Computed values

[WC] hexagonal Al3AuCuNiY3 (P-6): theoretical Eg = 0.00 eV
[r2SCAN] Na2LaBiS4 (P2/m), +0.5% uniaxial strain along [100]: V/N = 24.8 Å3/atom
[PBEsol+DMFT] VTe2 (P63mc): largest screened d-shell local moment in the paramagnetic phase = 1.178 Bohr magnetons, largest equal-time local magnetic moment of any d shell = 2.190 Bohr magnetons, QP mass enhancement = 2.170
[PBEsol] CsKPbF6 (P3m1), -3% biaxial strain in the (0001) plane, other dimensions held (remark: without LO-TO splitting): highest phonon wavenumber at q = 0 (without LO–TO splitting) = 501 cm^-1